Computed values

EV93 predicts that Al6Se5S (P3m1, no. 156) (-1.5% isotropic strain within the (0001) plane) has an orientationally averaged effective hole mass (harmonic average) of 0.732 mₑ.